DFT results

With PBE+D3, we obtain for AlIn2GaP4 (aluminum indium gallium phosphide) (P-42m) a highest zone-centre vibration of the computed cell of 404.7 cm⁻¹ and an energy of mixing from In3GaP4 and Al3GaP4 in the P-43m structure of 8.381 meV/atom.